- MoZrTi2Se8, point defect Sb_Se (next to 1 Mo and 2 Ti) in a sheet, substitution level 1/16: PET-OMat-S (machine-learned potential) substitution energy 1.48 eV
- monoclinic Ga6Cu6Y (C2/m, No. 12), point defect Hg_Ga (site 3 of 3), substitution level 1/12: PET-OMat-S (machine-learned potential) substitution energy 0.87 eV
- TaNi3 (Pm-3n), Ti substituting for Ta, 1 in 8: DFT-LDA (remark: doubtful: it includes the strain energy of another functional's geometry) substitution energy -0.08 eV
- monoclinic Al5In2P2As5 (Cm, No. 8), point defect Pb_In (next to 4 As), substitution level 1/6: optB88-vdW (remark: doubtful: it includes the strain energy of another functional's geometry) substitution energy 1.31 eV
- orthorhombic silver copper sulfide (Cmcm, No. 63), point defect Br_S, substitution level 1/8: DFT (PBEsol) substitution energy 1.27 eV
- Rh4Co5 (I4/mmm), Fe substituting for Co (next to 8 Co and 4 Rh), 1 in 15: PET-OMat-S (machine-learned potential) substitution energy -0.08 eV
- keithconnite (Pd20Te7), point defect Al_Pd (site 1 of 4), substitution level 1/20: PET-MAD-S 1.6 (machine-learned potential) substitution energy -0.81 eV
- monoclinic V4SiSb2 (C2/c, No. 15), point defect Ga_Si, substitution level 1/4: hybrid DFT (HSE06) substitution energy 1.31 eV